Calculations on the neutral oxygen self-interstitial (O_i) in LaAg2O4 (I4_1/a) (28-atom cell, from the pure elements) with MACE-MPA-0 (machine-learned potential) yield a formation enthalpy of 3.07 eV.

With HSE06 hybrid DFT, we obtain for a neutral oxygen vacancy (V_O) (next to 1 Ni and 2 Te) in NiTeO4 (Imma) (24-atom cell, from the pure elements) (remark: not the ground state; doubtful: it includes the strain energy of another functional's geometry) a formation enthalpy of 2.57 eV.

With DFT-LDA, we obtain for neutral interstitial titanium (Ti_i) in cadmium orthostannate (Cd2SnO4) (Pbam) (28-atom cell, from the pure elements) (remark: doubtful: it includes the strain energy of another functional's geometry) a formation enthalpy of 0.38 eV.

Calculations on the neutral hydrogen self-interstitial (H_i) in CsH4AlO2F4 (C2/c) (24-atom cell, from the pure elements) with DFT-LDA (remark: doubtful: it includes the strain energy of another functional's geometry) yield a formation enthalpy of 2.57 eV.

Calculations on a neutral Ca vacancy in CaFeB (P4/nmm) (24-atom cell, from the pure elements) with DFT (PBEsol) yield a formation enthalpy of 2.41 eV.

Calculations on a neutral calcium-on-platinum antisite defect (Ca_Pt) (next to 2 Ca and 5 La) in CaLa3Pt2 (Pmc2_1) (24-atom cell, from the pure elements) with DFT (PBEsol) yield a formation enthalpy of 4.05 eV.

Calculations on a neutral selenium vacancy (V_Se) (next to 1 Ga and 2 In) in a sheet of InGa3Se3S (32-atom cell, from the pure elements) with PET-OMAD-S+D3(BJ) (machine-learned potential) yield a formation enthalpy of 1.54 eV.

Calculations on a neutral Ir-on-Cu antisite in IrCu2Al3 (P4/mmm) (24-atom cell, from the pure elements) with r2SCAN-L (remark: doubtful: it includes the strain energy of another functional's geometry) yield a formation enthalpy of -1.90 eV.

With rMS-RPBEl, we obtain for neutral interstitial hydrogen (H_i) in In5Al2N2P5 (Imm2) (28-atom cell, from the pure elements) (remark: doubtful: it includes the strain energy of another functional's geometry) a formation enthalpy of 1.72 eV.

Calculations on a neutral palladium vacancy (V_Pd) (site 2 of 5) in Pd14AuBi (P4/mmm) (32-atom cell, from the pure elements) with r2SCAN+SOC yield a formation enthalpy of 1.42 eV.

With optB88-vdW, we obtain for the neutral palladium self-interstitial (Pd_i) in YPtPdIn (P6_3mc) (32-atom cell, from the pure elements) (remark: doubtful: it includes the strain energy of another functional's geometry) a formation enthalpy of -0.08 eV.

Calculations on a neutral oxygen vacancy (V_O) (next to 2 Mo and 1 Nb) in NbMoO4 (I-4m2) (30-atom cell, from the pure elements) with r2SCAN meta-GGA yield a formation enthalpy of 5.25 eV.